Calculated properties

MS0 gives a neutral O interstitial in Zr5In3 (space group P63/mcm) (32-atom cell, In-rich) (remark: doubtful: it includes the strain energy of another functional's geometry) a ΔEf of -5.71 eV.
vdW-DF2 predicts that a neutral zinc-on-hafnium antisite defect (13-fold site) in Hf3Pt2PdZnIn2 (space group Cm) (27-atom supercell, elemental reference states) (remark: doubtful: it includes the strain energy of another functional's geometry) has a ΔEf of 1.07 eV.
PET-OMat-S (machine-learned potential) predicts that the neutral palladium vacancy (site 3 of 5) in ZrPd12Bi3 (space group P4/mmm) (32-atom supercell, elemental reference states) has a ΔEf of 0.80 eV.
SevenNet-l3i5 (machine-learned potential) gives a neutral oxygen interstitial in Ta3S2 (space group I4/mmm) (25-atom supercell, elemental reference states) (remark: doubtful: it includes the strain energy of another functional's geometry) a ΔEf of -0.74 eV.
r2SCAN+SOC predicts that the neutral lanthanum self-interstitial in LaPd3In2 (space group P6_3/mmc) (36-atom supercell, elemental reference states) (remark: doubtful) has a ΔEf of 2.08 eV.
PBEsol gives a neutral Sb-on-Ga antisite in GaAl3Sb4 (space group P3m1) (32-atom cell, from the pure elements) a ΔEf of 1.42 eV.
HSE06 predicts that the neutral oxygen vacancy in MgScNO (space group P4/mmm) (32-atom supercell, elemental reference states) (remark: doubtful: it includes the strain energy of another functional's geometry) has a ΔEf of 6.66 eV.
rMS-RPBEl predicts that the neutral zirconium vacancy (site 1 of 5) in HfZr12Al3 (space group P4/mmm) (32-atom supercell, elemental reference states) (remark: doubtful: it includes the strain energy of another functional's geometry) has a ΔEf of 2.50 eV.